{"formula": "Au5Ni", "sg": "No. 65", "xc": "r2SCAN-L", "density of states within about 0.2 eV of the Fermi energy [states/eV per atom]": 0.437}
{"formula": "CoNi2Cu", "sg": "P4/mmm", "xc": "SCAN", "density of states within about 0.2 eV of the Fermi energy [states/eV per atom]": 0.702, "mean Fermi speed [10⁵ m/s]": 3.998, "spin polarization ratio near the Fermi energy [%]": -60.44, "largest local magnetic moment (spin contribution) [μ_B]": 1.994}
{"formula": "NiPtRu2", "sg": "No. 65", "case": "ε_biax = +2.4% in the (100) plane", "xc": "HSE06", "density of states within about 0.2 eV of the Fermi energy [states/eV per atom]": 0.956, "mean Fermi speed [10⁵ m/s]": 5.047, "total energy per atom referenced to zero strain [meV/atom]": 21.26, "average of the two in-plane principal stresses (tension taken as positive) [GPa]": 9.872}
{"formula": "SbRh3", "sg": "Pm-3m", "case": "+2.4% biaxial strain in the (001) plane, other dimensions held", "xc": "SCAN", "density of states within about 0.2 eV of the Fermi energy [states/eV per atom]": 0.460, "mean Fermi speed [10⁵ m/s]": 3.637, "total energy per atom referenced to zero strain [meV/atom]": 27.63, "average of the two in-plane principal stresses (tension taken as positive) [GPa]": 11.04}
{"formula": "Pt2Se3Te", "sg": "P3m1", "xc": "HSE06+D3(BJ)", "density of states within about 0.2 eV of the Fermi energy [states/eV per atom]": 0.217}
{"formula": "Cu2Ta3", "sg": "No. 139", "case": "at 4 gigapascals", "xc": "HSEsol", "density of states within about 0.2 eV of the Fermi energy [states/eV per atom]": 0.440}
{"formula": "Au3ZnGa2", "sg": "P4/mmm", "case": "on the lattice of Ir3ZnGa2", "xc": "r2SCAN", "density of states within about 0.2 eV of the Fermi energy [states/eV per atom]": 0.194, "Drude plasma energy ħω_p averaged over directions [eV]": 8.079, "ωp (basal plane) [eV]": 8.152, "Drude plasma energy ħω_p along the c axis [eV]": 7.932, "ρ0λ averaged over transport directions [10⁻¹⁶ Ω m²]": 10.59, "resistivity–mean free path product in the basal plane [10⁻¹⁶ Ω m²]": 10.30}
{"formula": "Ga2AlAsN2", "sg": "P3m1", "xc": "r2SCAN+SOC", "density of states within about 0.2 eV of the Fermi energy [states/eV per atom]": 0.112}
{"formula": "Ga2LaMgNi2", "sg": "No. 164", "case": "at 9 gigapascals", "xc": "HSEsol", "density of states within about 0.2 eV of the Fermi energy [states/eV per atom]": 0.426}
{"formula": "Ta4Mo", "sg": "R-3m", "case": "+0.75% uniaxial strain along [11-20]", "xc": "rev-vdW-DF2", "density of states within about 0.2 eV of the Fermi energy [states/eV per atom]": 1.075}
{"formula": "As2GaIn3N2", "sg": "No. 38", "xc": "HSE06", "density of states within about 0.2 eV of the Fermi energy [states/eV per atom]": 0.095, "Voigt–Reuss–Hill shear modulus [GPa]": 38.73, "Hill-averaged Young's modulus [GPa]": 101.8, "VRH Poisson's ratio": 0.314, "empirical-model Hv [GPa]": 5.849, "polycrystalline longitudinal sound velocity [km/s]": 4.817}
{"formula": "Au2KP2", "sg": "No. 139", "xc": "HISS", "density of states within about 0.2 eV of the Fermi energy [states/eV per atom]": 0.192}